Crystal & System & Theory & Remark & Hole conductivity effective mass (directional harmonic mean) [m₀] & lab value \\
\hline
B1 ZnO & uniaxial strain ε = -0.5% along [111] & PBEsol & doubtful & 0.762 & unstrained ZnO (wurtzite, P63mc): hole mass = 0.6 m_e (298 K) \\